First-principles data

Ba₃Pd₂ in P6₃/mmc
functional: GGA-PBEsol
elastic shear modulus: 10 GPa
Young's modulus E: 27 GPa

GaHfSe₃ in C2/m
functional: r2SCAN+rVV10
elastic shear modulus: 19 GPa
Young's modulus E: 46 GPa

CaMgHf₂O₆ in R3̄
functional: r²SCAN
elastic shear modulus: 68.5 GPa
Young's modulus E: 178 GPa

Ba₃GeTe₅ in I4/mcm
functional: r2SCAN+rVV10
elastic shear modulus: 17 GPa
Young's modulus E: 42 GPa

HfTiC in F-43m
functional: r²SCAN
elastic shear modulus: 82 GPa
Young's modulus E: 206 GPa

AcTeF in P6₃/mmc
functional: r²SCAN
elastic shear modulus: 38 GPa
Young's modulus E: 97 GPa

Cs₈Hf₂Zr₂Ti₁₁GeO₃₅Te in P1
functional: r²SCAN
elastic shear modulus: 26 GPa
Young's modulus E: 67 GPa

(CO2)5(BCl3) in P1
functional: r2SCAN+rVV10
elastic shear modulus: 2 GPa
Young's modulus E: 7 GPa

Fe3GaTe2 in P63/mmc
functional: r²SCAN
elastic shear modulus: 18 GPa
Young's modulus E: 45 GPa

KTlCS₃ in Cc
functional: r2SCAN+rVV10
elastic shear modulus: 8 GPa
Young's modulus E: 21 GPa

Lu4Hf2C5 in P-3m1
functional: r²SCAN
elastic shear modulus: 59 GPa
Young's modulus E: 151 GPa

Hf2TeSe3 in P-3m1
functional: r2SCAN+rVV10
elastic shear modulus: 23 GPa
Young's modulus E: 55 GPa

Pt₈Zn₆Te in P4/mmm
functional: r²SCAN
elastic shear modulus: 63 GPa
Young's modulus E: 168 GPa

Pt6CuTe in Fm-3m
functional: r2SCAN+rVV10
elastic shear modulus: 40 GPa
Young's modulus E: 114 GPa

Lu6FeV5O24 in I-4m2
functional: r2SCAN+U
elastic shear modulus: 56 GPa
Young's modulus E: 150 GPa

Hf₇Pt₈AlGe₈ in F4̄3m
functional: r²SCAN
elastic shear modulus: 55 GPa
Young's modulus E: 149 GPa